Simulation summary

γ-TiH [P42/mmc], r2SCAN structure / r2SCAN (remark: the lattice has imaginary phonons at 295 K in one or more functionals) / ballistic conductance per area (across the (001) plane): 0.692 ×10¹⁵ S/m² / ballistic conductance per area (across the (100) plane): 0.349 ×10¹⁵ S/m² / ballistic conductance per area (across the (110) plane): 0.352 ×10¹⁵ S/m² / ballistic conductance per area (across the (101) plane): 0.501 ×10¹⁵ S/m² / ballistic conductance per area (across the (111) plane): 0.451 ×10¹⁵ S/m²
Nb2InC MAX phase [P63/mmc], r2SCAN structure / r2SCAN / ballistic conductance per area (across the (0001) plane): 0.387 ×10¹⁵ S/m² / ballistic conductance per area (across the (10-10) plane): 0.554 ×10¹⁵ S/m² / ballistic conductance per area (across the (11-20) plane): 0.548 ×10¹⁵ S/m² / ballistic conductance per area (across the (10-11) plane): 0.551 ×10¹⁵ S/m²
Ag₅Sr [P6/mmm] / PBEsol (remark: not checked against measurements) / ballistic conductance per area (across the (0001) plane): 0.754 ×10¹⁵ S/m² / ballistic conductance per area (across the (10-10) plane): 0.537 ×10¹⁵ S/m² / ballistic conductance per area (across the (11-20) plane): 0.554 ×10¹⁵ S/m² / ballistic conductance per area (across the (10-11) plane): 0.709 ×10¹⁵ S/m² / ballistic conductance per area (mean over all planes): 0.640 ×10¹⁵ S/m²
ZrPt [Cmcm], r2SCAN structure, axes a < c < b / r2SCAN (remark: the lattice has imaginary phonons at 295 K in one or more functionals) / ballistic conductance per area (across the (111) plane): 0.470 ×10¹⁵ S/m²
RhSiTi [Pnma], r2SCAN-optimized geometry with lattice parameters b < a < c / PBEsol / ballistic conductance per area (across the (111) plane): 0.489 ×10¹⁵ S/m²
o-PRuZr, r2SCAN-optimized geometry with lattice parameters b < a < c / r2SCAN / ballistic conductance per area (across the (001) plane): 0.468 ×10¹⁵ S/m² / ballistic conductance per area (across the (100) plane): 0.390 ×10¹⁵ S/m² / ballistic conductance per area (across the (010) plane): 0.432 ×10¹⁵ S/m² / ballistic conductance per area (across the (110) plane): 0.395 ×10¹⁵ S/m² / ballistic conductance per area (across the (101) plane): 0.445 ×10¹⁵ S/m² / ballistic conductance per area (across the (011) plane): 0.451 ×10¹⁵ S/m²
NiP₃ [Im-3], relaxed using the r2SCAN functional / LAK / ballistic conductance per area (across the (001) plane): 0.326 ×10¹⁵ S/m² / ballistic conductance per area (across the (110) plane): 0.347 ×10¹⁵ S/m² / ballistic conductance per area (across the (111) plane): 0.351 ×10¹⁵ S/m²
CdMo6Se8 [R-3], r2SCAN structure / r2SCAN+SOC / ballistic conductance per area (across the (0001) plane): 0.156 ×10¹⁵ S/m² / ballistic conductance per area (across the (10-10) plane): 0.141 ×10¹⁵ S/m² / ballistic conductance per area (across the (11-20) plane): 0.139 ×10¹⁵ S/m² / ballistic conductance per area (across the (10-11) plane): 0.147 ×10¹⁵ S/m²
HfNi4As2 [P42/mnm], r2SCAN structure / r2SCAN+SOC / ballistic conductance per area (across the (001) plane): 0.720 ×10¹⁵ S/m² / ballistic conductance per area (across the (100) plane): 0.525 ×10¹⁵ S/m² / ballistic conductance per area (across the (110) plane): 0.530 ×10¹⁵ S/m² / ballistic conductance per area (across the (101) plane): 0.684 ×10¹⁵ S/m² / ballistic conductance per area (across the (111) plane): 0.656 ×10¹⁵ S/m²
Rb₂Sb₄Zn₅ [Cmcm], r2SCAN-optimized geometry with lattice parameters b < a < c / LAK (remark: without dispersion, so weakly bound layers or chains may lie too far apart; its Fermi surface is small, so slight doping could change this greatly; it has a gap, or nearly one, in some functional, so may be no metal) / ballistic conductance per area (across the (111) plane): 0.00501 ×10¹⁵ S/m²
InRhY [P-62m], relaxed using the r2SCAN functional / r2SCAN / ballistic conductance per area (across the (0001) plane): 0.485 ×10¹⁵ S/m² / ballistic conductance per area (across the (10-10) plane): 0.318 ×10¹⁵ S/m² / ballistic conductance per area (across the (11-20) plane): 0.322 ×10¹⁵ S/m² / ballistic conductance per area (across the (10-11) plane): 0.483 ×10¹⁵ S/m²
α′-Ag3In [Pm-3m] / r2SCAN (remark: not checked against measurements) / ballistic conductance per area (across the (001) plane): 0.793 ×10¹⁵ S/m² / ballistic conductance per area (across the (110) plane): 0.844 ×10¹⁵ S/m² / ballistic conductance per area (across the (111) plane): 0.829 ×10¹⁵ S/m² / ballistic conductance per area (mean over all planes): 0.823 ×10¹⁵ S/m²
GeNi₂ [Pnma], r2SCAN-optimized geometry with lattice parameters b < a < c / r2SCAN / ballistic conductance per area (across the (001) plane): 0.563 ×10¹⁵ S/m² / ballistic conductance per area (across the (100) plane): 0.642 ×10¹⁵ S/m² / ballistic conductance per area (across the (010) plane): 0.610 ×10¹⁵ S/m² / ballistic conductance per area (across the (110) plane): 0.639 ×10¹⁵ S/m² / ballistic conductance per area (across the (101) plane): 0.632 ×10¹⁵ S/m² / ballistic conductance per area (across the (011) plane): 0.604 ×10¹⁵ S/m²
padmaite (BiPdSe), relaxed using the r2SCAN functional / r2SCAN / ballistic conductance per area (across the (001) plane): 0.284 ×10¹⁵ S/m² / ballistic conductance per area (across the (110) plane): 0.267 ×10¹⁵ S/m² / ballistic conductance per area (across the (111) plane): 0.270 ×10¹⁵ S/m²
Au₃KSn₃ [Pmmn], r²SCAN geometry, a < b < c setting / r2SCAN+SOC / ballistic conductance per area (across the (001) plane): 0.374 ×10¹⁵ S/m² / ballistic conductance per area (across the (100) plane): 0.387 ×10¹⁵ S/m² / ballistic conductance per area (across the (010) plane): 0.284 ×10¹⁵ S/m² / ballistic conductance per area (across the (110) plane): 0.364 ×10¹⁵ S/m² / ballistic conductance per area (across the (101) plane): 0.380 ×10¹⁵ S/m² / ballistic conductance per area (across the (011) plane): 0.316 ×10¹⁵ S/m²
Au₆Ga₃Sr₂ [R-3c], relaxed using the r2SCAN functional / r2SCAN+SOC / ballistic conductance per area (across the (0001) plane): 0.241 ×10¹⁵ S/m² / ballistic conductance per area (across the (10-10) plane): 0.262 ×10¹⁵ S/m² / ballistic conductance per area (across the (11-20) plane): 0.264 ×10¹⁵ S/m² / ballistic conductance per area (across the (10-11) plane): 0.267 ×10¹⁵ S/m²